When an O atom (bonded to 1 In and 3 Ga; to 1 In and 2 Ga without the defect; 2.75 Å from the defect) at an O vacancy holding two H (charge 0; as two H on metals; the missing O was bonded to 2 In, 1 Ga and 1 Zn; nearest metals Zn at 2.0 Å, Ga at 2.4 Å, In at 2.5 Å, In at 2.5 Å and Ga at 3.3 Å) in amorphous InGaZnO4 of low density (4.75 g/cm³) is calculated with LAK on r2SCAN geometries (remark: such values missed their lab check; a learned potential made the glass), the quadrupole coupling C_Q of ¹⁷O is 2.94 MHz.